First-principles data

| Crystal | Symmetry | System | Functional | Remark | Result | experiment |
|---|---|---|---|---|---|---|
| tetragonal Al₃As₂Sb | No. 119 | - | DFT (PBEsol) | - | bulk elastic modulus 65 GPa | - |
| cubic Sr₂AuP | No. 225 | - | PBEsol0 | - | calculated direct gap E_g,dir 1.794 eV | - |
| orthorhombic CoCu₇ | No. 69 | - | HSE12s | - | calculated energy band gap 0.0 eV | - |
| LaYCo | Immm | - | r2SCAN-L | - | volume 26 A^3/atom | - |
| BiSbSiO5 | Cm | - | GW (G0W0 from PBEsol) | - | calculated energy band gap 3.7 eV | - |
| monoclinic Pd₄InGaAl₄ | No. 12 | at 6 GPa | HISS | - | DOS within ~0.2 eV of E_F 0.198 states/eV per atom | - |
| triclinic GaPSSe₃ | No. 1 | - | HSE06 hybrid DFT | - | calculated energy band gap 2.7 eV | - |
| tetragonal SrRuP | No. 129 | - | DFT (PBEsol) | - | intrinsic resistivity at 300 K 42 μΩ cm | - |
| tetragonal BeSnGe₂P₄ | No. 82 | - | DFT (PBEsol) | - | frequency of the lowest Γ-point optical mode (negative values denote imaginary frequencies) 62.21 cm-1 | - |
| rhombohedral KHSe | No. 160 | - | HSE06 hybrid DFT | without LO-TO splitting | highest Γ-point phonon frequency 2388 cm-1 | - |
| tetragonal CoPt₂Cu | No. 123 | - | WC | - | magnetic moment per atom 0.7 μ_B/atom | - |
| monoclinic BaCaNi | No. 11 | +1% uniaxial strain along [100] | SevenNet-0 (machine-learned potential) | doubtful: it relaxed to a cell whose proportions differ from the given one's by over 8% | volume 35 A^3/atom | - |
| monoclinic BaPbMgO₂Br₂ | No. 8 | - | DFT (PBEsol) | - | effective mass of electrons 0.67 m0 | - |
| hexagonal RuAl₅ | No. 189 | - | HISS | - | frequency of the lowest Γ-point optical mode (negative values denote imaginary frequencies) 132.0 cm-1 | - |
| monoclinic GaAl₃N₃P | No. 8 | +1.5% biaxial strain in the (010) plane | PET-MAD-S 1.6 (machine-learned potential) | - | frequency of the lowest Γ-point optical mode (negative values denote imaginary frequencies) 160.3 cm-1 | - |
| rhombohedral Cs₂PbS₂O₈ | No. 166 | - | r2SCAN meta-GGA | - | calculated direct gap E_g,dir 5.009 eV | - |
| HfAuAl | Amm2 | - | HSE06 hybrid DFT | doubtful: the cells may differ in a second way, such as a distortion that only some of them made, so their differences needn't come from the stated change | DOS within ~0.4 eV of E_F 0.400 states/eV per atom | - |
| rhombohedral Mg₂RuIn₃ | No. 166 | - | DFT (PBEsol) | - | ΔE_f 0.0 eV/atom | - |
| trigonal Y₂Zn₆Sn | No. 164 | - | DFT (PBEsol) | - | bulk elastic modulus 83 GPa | - |
| tetragonal Ca₂MgY | No. 99 | - | PET-OMAD-S (machine-learned potential) | without LO-TO splitting | highest Γ-point phonon frequency 202 cm-1 | - |
| cubic LiYPdSn | No. 216 | - | DFT (PBEsol) | - | calculated energy band gap 0.4 eV | - |
| chalcopyrite AgInSe₂ | No. 122 | - | HSE06 hybrid DFT | - | calculated energy band gap 1.0 eV | band gap 1.24 eV (chalcopyrite, direct) |
| tetragonal Mg₂STe | No. 122 | - | HSE06 hybrid DFT | - | calculated energy band gap 3.3 eV | - |
| triclinic BeInAlTeSe₃ | No. 1 | at 6 GPa | r2SCAN meta-GGA | - | frequency of the lowest Γ-point optical mode (negative values denote imaginary frequencies) 69.36 cm-1; ε_∞ (isotropic average) 6.907; static refractive index n(0) averaged over directions 2.628 | - |